r²SCAN, from the optical spectrum predicts that Mg2PtGa [#194] has a free-carrier plasma frequency ωp of 5.59 eV.
r²SCAN, from the optical spectrum gives beta-LiSn a free-carrier plasma frequency ωp of 4.84 eV.
r²SCAN, from the optical spectrum predicts that Ag2Sb4Te3 [#164] has a free-carrier plasma frequency ωp of 5.51 eV.
r²SCAN+rVV10, from the optical spectrum gives LiSc4Se5 [#166] a free-carrier plasma frequency ωp of 3.65 eV.
PBE, from the optical spectrum gives LiSrBiTe [#139] (wavelength: 633, thickness: 10) a free-carrier plasma frequency ωp of 3.96 eV.
r²SCAN+rVV10, from the optical spectrum gives Ca5Hf2Ta2N8 [#164] a free-carrier plasma frequency ωp of 3.54 eV.
r²SCAN, from the optical spectrum gives Pt5GeP [#123] a free-carrier plasma frequency ωp of 3.57 eV.
r²SCAN+rVV10, from the optical spectrum gives NbTe4 [#124] a free-carrier plasma frequency ωp of 2.36 eV.
r²SCAN+rVV10, from the optical spectrum gives BaMgIn3 [#119] a free-carrier plasma frequency ωp of 3.93 eV.
r²SCAN, from the optical spectrum gives LiMgGa [#164] a free-carrier plasma frequency ωp of 4.61 eV.
PBEsol, from the optical spectrum predicts that Y5Ru2Ge [#140] (wavelength: 633, thickness: 10) has a free-carrier plasma frequency ωp of 2.44 eV.
r²SCAN+rVV10, from the optical spectrum gives CdTi2Si2N5 [#166] a free-carrier plasma frequency ωp of 4.08 eV.